Within PBEsol, ordered HfTe1.5Se2.5 [Pm, #6] is found to have an E_f of -0.7 eV atom⁻¹.